| compound | system | method | remark | ω$_{harm}$ of the guest (highest mode, fixed host) [1/cm] | guest harm. vib. freq. (2nd highest, glass fixed) [1/cm] | guest harm. vib. freq. (3rd highest, glass fixed) [1/cm] | 4th highest harmonic vibrational wavenumber of the guest in the rigid glass [1/cm] | 5th highest harmonic vibrational wavenumber of the guest in the rigid glass [1/cm] | 6th highest harmonic vibrational wavenumber of the guest in the rigid glass [1/cm] |
|---|---|---|---|---|---|---|---|---|---|
| a-SiO$_{2}$ | one CO2 molecule, at the transition state in the bottleneck of one simulation cell, within a ring of 9 Si and 9 O, centered 2.2 Å from the nearest atom of the unperturbed glass, shortest contact C···O 2.49 Å | r2SCAN+rVV10 | a learned potential made the glass | 2410 | 1350 | 630 | 620 | 290 | 210 |